DFT-r2SCAN run on (1 1 0) MgFe2O4 surface (space group P2/c, monoclinic) (remark: may be polar) finished: surface energy = 1.4 J/m^2
DFT-r2SCAN run on (1 2 0) Magnéli phase V4O7 surface finished: surface energy = 1.0 J/m^2
DFT-r2SCAN run on Ac2Pd6Si (space group P4mm), (110) surface finished: surface energy = 1.2 J/m^2
DFT-r2SCAN run on (1 1 0) Ta2WB2 surface (space group P4/mbm, tetragonal) finished: surface energy = 3.8 J/m^2
r²SCAN+rVV10 run on (1 3 1) AsTe5 surface (space group Cmmm, orthorhombic) (remark: perhaps lowered by a distortion) finished: surface energy = 0.3 J/m^2
DFT-r2SCAN run on (0 0 1) GaAsO4 surface (space group Cmcm, orthorhombic) finished: surface energy = 0.8 J/m^2
r²SCAN+rVV10 run on (1 5 -1) ordered Hg0.3Cd0.7F2 surface (space group C2/m, monoclinic) finished: surface energy = 0.6 J/m^2
DFT-r2SCAN run on (1 1 0) LaCu3Al2 surface (space group Cmmm, orthorhombic) finished: surface energy = 1.3 J/m^2
r²SCAN+D4 run on (11-20) BN surface (space group P6_3mc, hexagonal) finished: surface energy = 3.0 J/m^2
DFT-r2SCAN run on (1 -1 0) Zn8Ga4TaSb3N16 surface (space group P1, triclinic) finished: surface energy = 1.4 J/m^2
DFT-r2SCAN run on Li7GaNb2O10 (space group P-1), (1-13) surface finished: surface energy = 0.9 J/m^2
r²SCAN+rVV10 run on SiSe2 (space group P-3m1), (0001) surface finished: surface energy = 0.1 J/m^2
DFT-r2SCAN run on (1 1 0) Sr3Nb2O7 surface (space group I4/mmm, tetragonal) finished: surface energy = 1.2 J/m^2
DFT-r2SCAN run on (1 0 0) HfRuSb surface (space group F-43m, cubic) finished: surface energy = 1.5 J/m^2
DFT-r2SCAN run on Bi2O2(SO4) (space group C2/c, monoclinic), (1 0 1) surface finished: surface energy = 0.5 J/m^2
r²SCAN+rVV10 run on (1 0 -1) Ac2MgHfTe6 surface (space group P2_1/c, monoclinic) finished: surface energy = 0.6 J/m^2
r²SCAN+rVV10 run on Mg2Sn3Se7S (space group P213), (100) surface finished: surface energy = 0.3 J/m^2
r²SCAN+rVV10 run on (1 1 4) ordered Ba0.2Sr0.8Te surface (space group I4/mmm, tetragonal) finished: surface energy = 0.5 J/m^2
DFT-r2SCAN run on ZnBeAlPN4 (space group Pc), (230) surface (remark: may be polar) finished: surface energy = 1.9 J/m^2
DFT-PBEsol run on (3 3 1) LiMgCuAl surface (space group F-43m, cubic) finished: surface energy = 1.1 J/m^2
DFT-r2SCAN run on (2 0 -1) Na3Cu4O8 surface (space group P-1, triclinic) finished: surface energy = 0.2 J/m^2
DFT-r2SCAN run on (1 0 3) Li2Pd2Be surface (space group Pm, monoclinic) finished: surface energy = 1.1 J/m^2
DFT-r2SCAN run on (0 1 0) Ti5B6 surface (space group Cmmm, orthorhombic) finished: surface energy = 2.2 J/m^2
r²SCAN+D4 run on (1 0 3) BiCu2SbSe2S2 surface (space group Pmn2_1, orthorhombic) finished: surface energy = 0.4 J/m^2
r²SCAN+rVV10 run on Pr3RhTe4 (space group R3m), (10-11) surface (remark: may be polar) finished: surface energy = 0.6 J/m^2
DFT-PBEsol run on (0 0 1) CoPt2Al2 surface (space group I4/mmm, tetragonal), ISPIN = 1 finished: surface energy = 1.7 J/m^2
DFT-r2SCAN run on (1 1 8) LuZrGa4 surface (space group I-4m2, tetragonal) finished: surface energy = 1.2 J/m^2
DFT-r2SCAN run on (1 1 3) RuIr2Ga4Sn surface (space group P-4n2, tetragonal) finished: surface energy = 1.6 J/m^2
DFT-r2SCAN run on CoAl3O6 (space group Cm), (40-1) surface, no spin (remark: may be polar) finished: surface energy = 1.4 J/m^2
DFT-r2SCAN run on Ti3Si (space group P63/mmc), (10-10) surface finished: surface energy = 2.0 J/m^2
r²SCAN+rVV10 run on (2 0 1) CsSnTe2 surface (space group P4/nmm, tetragonal) finished: surface energy = 0.1 J/m^2
DFT-r2SCAN run on (1 0 0) ZrCu4Al surface (space group F-43m, cubic) finished: surface energy = 1.8 J/m^2